Calculated properties

beryllium oxide (BeO) in No. 186, WZ, [0001] tension, other σij = 0
functional: DFT-r2SCAN
remark: not checked against measurements
engineering tensile strain at the peak stress: 10 %

ruthenium silicide (RuSi) in No. 221, tensile loading in the [210] direction, uniaxial stress state
functional: DFT-PBEsol
remark: not checked against measurements; in r2SCAN an instability sets in before the peak
engineering tensile strain at the peak stress: 17.5 %

lithium fluoride (LiF) in No. 225, tensile loading in the [100] direction, uniaxial stress state
functional: RPBE
remark: not checked against measurements; in r2SCAN an instability sets in before the peak
engineering tensile strain at the peak stress: 15 %